Computed values

We ran PBE+D3(BJ) on trigonal ordered ReS0.75Se0.5Te0.75 [P3m1, no. 156] and found that its density of electronic states g(E) within roughly 0.4 eV on either side of the Fermi level is 0.762 states/eV per atom. When orthorhombic HfGeTi2Se8 [Pmm2, no. 25] is calculated with optB86b-vdW, the density of electronic states g(E) within roughly 0.4 eV on either side of the Fermi level is 0.323 states/eV per atom. When HfZrNbN3 [P-3m1] (+3% biaxial strain in the (0001) plane) is calculated with LAK, the density of electronic states g(E) within roughly 0.4 eV on either side of the Fermi level is 0.348 states/eV per atom. When orthorhombic H2MnFeO4 [Pmc2_1, no. 26] (external pressure of 2 GPa) is calculated with SCAN, the density of electronic states g(E) within roughly 0.4 eV on either side of the Fermi level is 0.206 states/eV per atom, the electron spin polarization in an energy window around EF is -100 % and the maximum local spin moment is 3.990 μ_B. When orthorhombic Pt10In2CS [Pmmm, no. 47] is calculated with optB88-vdW, the density of electronic states g(E) within roughly 0.4 eV on either side of the Fermi level is 0.396 states/eV per atom. We ran PBEsol on orthorhombic Fe3PtNi8 [Pmmm, no. 47] (-3% (100) biaxial strain) and found that its density of electronic states g(E) within roughly 0.4 eV on either side of the Fermi level is 0.904 states/eV per atom, its electron spin polarization in an energy window around EF is -54.53 %, its maximum local spin moment is 2.861 μ_B and its average in-plane normal stress (+ tensile, − compressive) is -10.70 GPa. When Pb2Si6CGe7 [P3m1] (at 1 GPa) is calculated with PBEsol, the density of electronic states g(E) within roughly 0.4 eV on either side of the Fermi level is 0.210 states/eV per atom. When tetragonal RuCoPt2Si8 [P4mm, no. 99] is calculated with r2SCAN, the density of electronic states g(E) within roughly 0.4 eV on either side of the Fermi level is 0.277 states/eV per atom. When trigonal Sn2Pt3Se10 [P-3m1, no. 164] is calculated with PBE+D3(BJ), the density of electronic states g(E) within roughly 0.4 eV on either side of the Fermi level is 0.198 states/eV per atom. When monoclinic ordered Zr0.5Hf0.5Si2 [C2/m, no. 12] (lattice fixed to that of ZrTiSi4) is calculated with WC, the density of electronic states g(E) within roughly 0.4 eV on either side of the Fermi level is 0.260 states/eV per atom. When tetragonal Mo5Ge3 [I4/mcm, no. 140] (-1.6% (001) biaxial strain) is calculated with PBE, the density of electronic states g(E) within roughly 0.4 eV on either side of the Fermi level is 0.692 states/eV per atom, the E_strain is 10.82 meV per atom and the average in-plane normal stress (+ tensile, − compressive) is -7.387 GPa. When AlB5N4As2 [P3m1] is calculated with rVV10, the density of electronic states g(E) within roughly 0.4 eV on either side of the Fermi level is 0.296 states/eV per atom. We ran SCAN on rhombohedral GdIr3 [R-3m, no. 166] and found that its density of electronic states g(E) within roughly 0.4 eV on either side of the Fermi level is 0.821 states/eV per atom, its electron spin polarization in an energy window around EF is 2.53 % and its maximum local spin moment is 6.905 μ_B. When monoclinic RuV2NbO8 [Cm, no. 8] is calculated with PBEsol, the density of electronic states g(E) within roughly 0.4 eV on either side of the Fermi level is 0.355 states/eV per atom, the electron spin polarization in an energy window around EF is 40.64 % and the maximum local spin moment is 0.715 μ_B. When Cr3SnO8 [C2/m] is calculated with RPBE, the density of electronic states g(E) within roughly 0.4 eV on either side of the Fermi level is 0.296 states/eV per atom, the electron spin polarization in an energy window around EF is 99.85 % and the maximum local spin moment is 2.000 μ_B. We ran PBEsol on trigonal Fe3Co10Pt [P3m1, no. 156] (+2% (0001) biaxial strain) and found that its density of electronic states g(E) within roughly 0.4 eV on either side of the Fermi level is 1.199 states/eV per atom, its electron spin polarization in an energy window around EF is -47.20 %, its maximum local spin moment is 2.468 μ_B, its E_strain is 11.88 meV per atom and its average in-plane normal stress (+ tensile, − compressive) is 8.084 GPa.